* AlH2(iPr-amd) adsorbed on Cu(111), iPr-amd: N,N'-diisopropylacetamidinate: rev-vdW-DF2 (remark: some starts fell apart, so it may be short-lived) maximum Al–H bond distance in the adsorbate 1.79 Å